Calculated properties

* bare W(110), C atom (in CH3; bonded to 3 H, and to 3 W of the surface; one of 2 alike) of reacted GaMe3 (split into CH3Ga (on W) and 2 × CH3 (on W)), coverage 0.88 per nm²: r2SCAN ΔSCF on r2SCAN+rVV10 geometries (remark: not checked against measurements; other products may be lower) C 1s core-level shift relative to C bonded to 3 H and Ga in gas-phase GaMe3, with the work function of the adsorbate-free surface added -0.29 eV, initial-state part of the C 1s shift (relative to C bonded to 3 H and Ga in gaseous GaMe3, after adding the adsorbate-free surface's work function) 2.78 eV, final-state (screening) part of the C 1s shift (relative to C bonded to 3 H and Ga in gaseous GaMe3, after adding the adsorbate-free surface's work function) -3.07 eV
* interstitial H in amorphous InGaZnO4 (cooled at 270 K/ps), charge -1, as a hydroxyl whose O is bonded to Zn at 1.98 Å, Zn at 2.03 Å, In at 2.31 Å, with the next O 1.62 Å from H: DFT-r2SCAN (remark: a learned potential made the glass; this method's wavenumbers just missed their lab check) ω(O-H), harmonic stretch 2991 cm-1, length of the O–H bond 1.000 Å, Bader charge of the hydrogen atom 0.62 e
* aluminum monovacancy on the mixed aluminum–nickel termination of CsCl-type NiAl(211), without surface reconstruction: PBEsol + transition-state theory with r2SCAN vibrations (remark: the same calculation in r2SCAN missed its lab check on pure metals' adatoms; a lower path may exist) log10 of the defect diffusion coefficient in cm²/s at 300 °C perpendicular to [01-1] -16.9, common logarithm of the surface mass-transport product δD (cm³/s) across [01-1] in stoichiometric material at 100 °C -43.2, common logarithm of the surface mass-transport product δD (cm³/s) across [01-1] in stoichiometric material at 300 °C -31.3, common logarithm of the surface mass-transport product δD (cm³/s) across [01-1] in stoichiometric material at 400 °C -28.0
* a-In–Ga–Zn–O with cation ratio In:Ga:Zn = 1:3:2, O atom (neighbours Ga at 1.81 Å (which has 4 O), Ga at 1.84 Å (4 O), Zn at 1.97 Å (4 O); 2.55 Å from the defect) at interstitial H (charge 0; as H on metal; nearest metals Zn at 1.7 Å, Ga at 2.8 Å, Ga at 2.8 Å, Zn at 3.0 Å and Zn at 3.1 Å): LAK on r2SCAN geometries (remark: a learned potential made the glass; the structure isn't a minimum in HSE06; this form is never the stable one in HSE06) s-orbital spin population in the atom's PAW sphere 0.006 electrons, α minus β p-electron population in the atom's PAW sphere 0.048 electrons
* Cu(100) (clean surface), ordered monolayer of the phosphonic acid C8H19O3P (R-PO(OH)2 → RPO3* + H2, R = octyl), 3.94 molecules/nm², 1 per cell: r2SCAN+rVV10 on rev-vdW-DF2 geometries (remark: this kind of calculation missed its lab check; such changes were mostly too negative) work function change upon coating -0.03 eV
* aqueous conversion of [Al(C4H4O6)(H2O)4]⁺ (octahedral, singlet, ligand bound by 1 alcohol O and 1 carboxyl O, protonated at alcohol O and carboxyl O) to [Al(C4H4O6)(H2O)3]⁺ (octahedral, singlet, ligand bound by 1 alcohol OH and 2 carboxyl O, protonated at alcohol O and coordinated alcohol O), balanced by liquid water; ligand, in any protonation state: L-tartrate: ωB97M-V/SMD//B3LYP-D4 with no outer waters (remark: not checked against measurements) standard free energy change ΔG° at 25 °C 3.9 kJ mol⁻¹
* the reaction CH2CH2OH* + O* → CHCH2OH* + OH* on Ru(0001): optB88-vdW//rev-vdW-DF2 (remark: not checked against measurements) ΔrE for separately adsorbed species 0.52 eV
* gaseous Al(Me-amd), name: (N,N'-dimethylacetamidinato)aluminium: binary-encounter-Bethe (BEB) theory on Hartree-Fock orbitals with an ωB97M-V threshold (remark: not checked against measurements) total electron-impact ionization cross section at 8 eV 0.567 Å², total electron-impact ionization cross section at 10 eV 1.69 Å², total electron-impact ionization cross section at 12 eV 2.76 Å², total electron-impact ionization cross section at 15 eV 4.38 Å², total electron-impact ionization cross section at 20 eV 7.74 Å², total electron-impact ionization cross section at 30 eV 12.7 Å²
* (In, Ta) co-doped rutile TiO₂ with 4 In and 4 Ta on Ti sites in 8 formula units, most stable of the configurations tested, unstressed P-421m structure: r2SCAN+rVV10 (remark: not checked against measurements) mean distance between indium and its coordinating neighbours 2.155 Å, smallest nearest-neighbor distance around In 2.091 Å, CN_eff(In) 5.9, maximum In displacement from the ideal position 0.03 Å, mean distance between tantalum and its coordinating neighbours 1.987 Å, smallest nearest-neighbor distance around Ta 1.944 Å
* N₂O on the unpassivated (10-10) face of wurtzite ZnO, molecularly adsorbed at 0.75 per nm²: r2SCAN+rVV10 shortest bond from adsorbate N to surface Zn 2.21 Å, maximum adsorption-induced N–O bond length change -0.015 Å, largest adsorption-induced change in N-N bond length 0.002 Å
* gaseous GeMe2(NHMe), name: dimethyl(methylamido)germanium: ωB97M-V//ωB97X-D3(BJ) (remark: not checked against measurements) AEA 1.27 eV
* rock-salt MgO supercell with 1 of its 16 Mg atoms replaced by Be, epitaxial (001) film, 0% in-plane biaxial strain, R3m symmetry: DFT-PBEsol (remark: not checked against measurements) lowest zone-centre optical mode frequency (32-atom cell, LO–TO splitting neglected) 193 cm-1, maximum optical phonon frequency at Γ (32-atom cell, LO–TO splitting neglected) 686 cm-1
* beta-Ga2O3 (C2/m), Zr on Ga's site, octahedral Ga site, charge +1, no free-carrier scattering, 1e20 defects/cm³: HSE06 (partly with r2SCAN force constants) + T-matrix and Boltzmann transport (remark: the same calculation in r2SCAN missed its lab check on dopants that give free carriers) avg. phonon-defect scattering rate (ΔM only, f = 1.5 THz) 0.044 ns⁻¹, avg. phonon-defect scattering rate (ΔM only, f = 2 THz) 0.18 ns⁻¹, avg. phonon-defect scattering rate (ΔM only, f = 3 THz) 1.3 ns⁻¹, avg. phonon-defect scattering rate (ΔM only, f = 4 THz) 8.5 ns⁻¹, avg. phonon-defect scattering rate (ΔM only, f = 6 THz) 5.6 ns⁻¹
* Cr-doped antipolar orthorhombic Pbca ZrO₂ with 6.25% Cr on the cation sites and 1.56% charge-compensating O vacancies on the O sites, unstressed, disorder represented by a single Zr₃₀Cr₂O₆₃ quasirandom cell: HSE06 on r2SCAN+rVV10 geometries (remark: not checked against measurements) calculated bandgap energy (counting any defect levels) 4.36 eV
* an isolated pair of neutral Tc and Sn atoms, lowest electronic state found, spin-unrestricted: scalar-relativistic Hartree-Fock (remark: unlike r2SCAN's) 2M_S at R = 0.4 Å 3, 2M_S at R = 0.45 Å 3, 2M_S at R = 1.4 Å 3, 2M_S at R = 1.6 Å 5
* anatase-phase TiO₂ with 1 Er substituted for Ti and 1 H inserted interstitially in a cell of 8 formula units, minimum-energy configuration among those examined, symmetry P1, at zero applied stress, ideal anatase axes ordered a ≤ b: DFT-PBEsol (remark: the same calculation in r2SCAN+rVV10 missed its lab check; functionals disagree on whether it's polar; the cell is polar, so this may be a frozen ferroelectric's response) soft-mode wavenumber along a 216 cm-1, soft phonon frequency for polarization along b 47 cm-1, c-axis soft-mode frequency 265 cm-1, proportion of the ionic dielectric response along a arising from the soft phonon 0.12, ratio of the soft-mode dielectric strength to the ionic permittivity along b 0.24, relative contribution of the soft mode to the lattice dielectric constant along c 0.14